Crystal; Case; Method; Remark; Gibbs energy barrier at 25 °C (largest rise from the reactants or any minimum reached first) [kJ/mol]
reaction of HBr with Al(OH)2(H2O)–NHAl(OH)2(H2O) (model compound for AlN) that cleaves the Al–N linkage in aqueous solution; +3 explicit H2O, [preassociated etchant] = 1 M, direct path, no adduct, not the lowest found; ωB97M-V/C-PCM//B3LYP-D4; "this method missed its lab check; the metal has fewer neighbors than in many solids, so may react far more easily than its film; the metal may hold too few waters; ωB97M-V's barriers on metals are below measured ones; forms with a further bridge, which can be much lower, were left out"; 79.0
aqueous SiF3-OSi(OH)3 + H3PO4 + H3O⁺ reaction (Si–O cleavage, SiO2 cluster model); associative alternative to the most favorable pathway found, 1 M etchant as a preformed complex, 3 added explicit waters; ωB97M-V/SMD//B3LYP-D4; this method missed its lab check; 61.2